Simulation summary

formula	space group	system	method	remark	result
Ti3VMoC5	Cm	-	DFT (PBEsol)	-	average volume per atom 10 Å3/atom
sodium zinc antimonide	P4/nmm, No. 129	neutral zinc on the sodium site (Zn$_{Na}$), under -1.5% of biaxial strain in the (001) plane, 24-atom cell, from the pure elements	DFT-LDA	doubtful: it includes the strain energy of another functional's geometry	energy of formation 2.0 eV
Fr$_{2}$ThAt$_{6}$	Fm$\bar{3}$m, No. 225	substitutional selenium on the astatine site (Se$_{At}$), 1 in 24	DFT (PBEsol)	-	theoretical largest gap near E$_{F}$ 2.406 eV; theoretical HOMO-LUMO energy gap ΔE$_{HL}$ 0.000 eV
(100) GaAl$_{4}$P$_{2}$As$_{3}$ surface	I$\bar{4}$m2, No. 119	7.9 Å film	HSE06 hybrid DFT	-	theoretical direct gap E$_{g}$,dir 2.313 eV